[MS1] AuAlS2 (No. 166), neutral gold vacancy defect, 64 atoms per supercell, pure elements as reference (remark: doubtful: it includes the strain energy of another functional's geometry): energy of formation = 1.1 eV
[PBEsol] ordered Hf0.25Zr0.25Ti0.5O2 (No. 82): hole eff. mass (directional harmonic avg.) = 1.650 m_e
[HSE06] In7P3As4 (No. 146): calculated largest eigenvalue gap in the neighborhood of the Fermi level = 0.785 eV, calculated electronic gap between occupied and empty levels = 0.785 eV
[PBEsol] Zr2N2O (101) (No. 139), 11.3 Å slab: conduction band minimum below the vacuum level = 3.0 eV